r²SCAN run on calcium copper phosphide CaCu4P2 [R-3m, no. 166], Co at the Cu position (Co_Cu) (6-fold site), 1/16 substitution finished: substitution energy E_sub = 0.52 eV
PET-MAD-S 1.6 (machine-learned potential) run on SnSi3 [P3m1], As substituting for Si (site 3 of 9), 1 in 27 finished: substitution energy E_sub = -0.29 eV
GGA-PBEsol run on barium lanthanum niobium oxide Ba2LaNbO6 [C2/m, no. 12], Sb at the Nb position (Sb_Nb), 1/4 substitution finished: substitution energy E_sub = 4.09 eV
HSE run on Ca2Ni3GaSi4 [C222], Ag substituting for Ni (4-fold site), 1 in 9 finished: substitution energy E_sub = 0.61 eV
GGA-PBEsol run on Ba4GeTeI2 [P2/m, no. 10], Si at the Ge position (Si_Ge), 1/4 substitution finished: substitution energy E_sub = 0.53 eV
rev-vdW-DF2 run on Cd3HgS2Se2 [R3m, no. 160], Li at the Hg position (Li_Hg), 1/4 substitution (remark: doubtful: it includes the strain energy of another functional's geometry) finished: substitution energy E_sub = -1.23 eV
GGA-PBEsol run on lithium barium cadmium germanide Li2BaCd2Ge2 [R-3m, no. 166], Pb at the Ge position (Pb_Ge), 1/8 substitution finished: substitution energy E_sub = 0.34 eV
r²SCAN+D4 run on indium gallium nitride In4GaN5 [I-4, no. 82], C at the N position (C_N) (next to 4 In), 1/15 substitution finished: substitution energy E_sub = 3.39 eV
rev-vdW-DF2 run on TiNbMoGa [P4mm], Ge substituting for Ga, 1 in 8 (remark: doubtful: it includes the strain energy of another functional's geometry) finished: substitution energy E_sub = 0.05 eV
GGA-PBEsol run on magnesium vanadium oxide MgVO3 [Cmcm, no. 63], Al at the vanadium position (Al_V), 1/8 substitution (remark: doubtful: the cell's symmetry or starting geometry may have kept it from a lower structure) finished: substitution energy E_sub = -0.73 eV
GGA-PBEsol run on stannite-type CZTSe, Si at the Sn position (Si_Sn), 1/4 substitution finished: substitution energy E_sub = -0.01 eV
r²SCAN-L run on TiMoCu [P4/nmm], Ta substituting for Ti, 1 in 8 (remark: doubtful: it includes the strain energy of another functional's geometry) finished: substitution energy E_sub = 0.45 eV
rVV10 run on Sb2Se2Te [R-3m, no. 166], vanadium at the Sb position, 1/14 substitution (remark: doubtful) finished: substitution energy E_sub = -0.37 eV
r²SCAN run on intermetallic CoPtNi2Al4 [P4mm, no. 99], Ir at the Co position (Ir_Co), 1/4 substitution (remark: doubtful: it includes the strain energy of another functional's geometry) finished: substitution energy E_sub = -0.85 eV
vdW-DF-C09 run on tetradymite-type Sb2SeTe2, Si at the Sb position (Si_Sb), 1/14 substitution (remark: doubtful: it includes the strain energy of another functional's geometry) finished: substitution energy E_sub = 0.74 eV
HSE run on Al [Immm], Nb substituting for Al, 1 in 48 (remark: doubtful) finished: substitution energy E_sub = -1.21 eV
rev-vdW-DF2 run on intermetallic Zr3Pd4 [R-3, no. 148], Cu at the Pd position (Cu_Pd) (site 2 of 3), 1/16 substitution (remark: doubtful: it includes the strain energy of another functional's geometry) finished: substitution energy E_sub = 1.12 eV
SevenNet-l3i5 (machine-learned potential) run on InAl2BP4 [C2, no. 5], Si at the B position (Si_B), 1/6 substitution finished: substitution energy E_sub = -1.43 eV
HSE run on Ba2SiTe4 [P2_1/m, no. 11], La at the Ba position (La_Ba) (site 2 of 2), 1/8 substitution finished: substitution energy E_sub = 1.19 eV
vdW-DF3-opt2 run on La3NOS2 [C2/m, no. 12], Br at the S position (Br_S) (6-fold site), 1/8 substitution (remark: doubtful: it includes the strain energy of another functional's geometry) finished: substitution energy E_sub = 0.84 eV
PBEsol+D3(BJ) run on Bi2Sb4S2Te7 [P3m1, no. 156], Se at the Te position (Se_Te) (site 5 of 7), 1/21 substitution (remark: doubtful: it includes the strain energy of another functional's geometry) finished: substitution energy E_sub = 0.12 eV
rVV10 run on Zr4S5SeTe2 [Pm, no. 6], N at the S position (N_S) (site 5 of 5), 1/15 substitution finished: substitution energy E_sub = 0.82 eV
GGA-PBEsol run on Ta2Co [I4/mcm], Ga substituting for Ta, 1 in 16 finished: substitution energy E_sub = 0.42 eV
PET-OMat-S (machine-learned potential) run on rubidium lithium bismuth chloride RbLi2BiCl6 [R-3, no. 148], Pb at the Bi position (Pb_Bi), 1/4 substitution finished: substitution energy E_sub = 0.57 eV
LDA run on NiAs-type aluminum arsenide, Se at the Al position (Se_Al), 1/18 substitution (remark: doubtful: it includes the strain energy of another functional's geometry) finished: substitution energy E_sub = 1.63 eV
GGA-PBEsol run on Sc12TiIn3 [P4/mmm], Mg substituting for In (site 1 of 2), 1 in 6 finished: substitution energy E_sub = 1.39 eV
r²SCAN run on rubidium calcium zinc fluoride Rb2CaZnF6 [Fm-3m, no. 225], O at the F position (O_F), 1/24 substitution finished: substitution energy E_sub = 4.46 eV
r²SCAN run on cubic strontium nickelate, Mg at the Ni position (Mg_Ni), 1/8 substitution (remark: doubtful) finished: substitution energy E_sub = -2.80 eV
GGA-PBEsol run on A15 V3Ge [Pm-3n], Mo substituting for Ge, 1 in 8 finished: substitution energy E_sub = 1.20 eV
r²SCAN+rVV10 run on TiRh2Ni [P4/mmm], Pd substituting for Ni, 1 in 8 finished: substitution energy E_sub = -0.01 eV
r²SCAN run on rubidium ytterbium oxide RbYbO2 [R-3m, no. 166], N at the O position (N_O), 1/14 substitution (remark: doubtful) finished: substitution energy E_sub = 5.10 eV
r²SCAN+D4 run on Hg5O4Br2 [Ibam], In substituting for Hg (site 1 of 3), 1 in 20 finished: substitution energy E_sub = -2.59 eV